Computed values

When Sn4Fe4Ru3OsZr4 (P-43m) is calculated with HISS, the energy relative to the composition-weighted average of ZrRuFeSn and ZrOsFeSn in their P-43m forms is 5.427 meV atom⁻¹.